| crystal | symmetry | method | minimum optical mode frequency at Γ from a machine-learning force field (MLFF, imaginary modes negative) [1/cm] | highest Γ-point phonon frequency without LO-TO splitting (machine-learning potential) [1/cm] | phonon ω_min over cell-doubling q (ML potential, < 0 if imaginary) [1/cm] | largest imaginary phonon frequency from a machine-learning potential (given as negative, 0 if none) [1/cm] | phonon ω_max (MLIP) [1/cm] | average vibrational frequency calculated with a machine-learned force field [1/cm] |
|---|---|---|---|---|---|---|---|---|
| NaAuGe2Cl6 | Pa-3 | a learned potential, harmonic, on a structure that the potential relaxed and DFT didn't | 15 | 406 | 19 | 0 | 407 | 165 |
| OsSi | #221 | a learned potential, harmonic, on a structure that the potential relaxed and DFT didn't | 245 | 245 | 99 | 0 | 515 | 238 |